Calculated properties

S for Si in the film (site 1, with 2 Ti and 4 Si as neighbours) at a contact of amorphous Ti0.50Si0.50 on Si, wide sample 4 by HSE06+SOC => energy change on segregation from the bulk -3.43 eV, ΔSBH for electrons 0.085 eV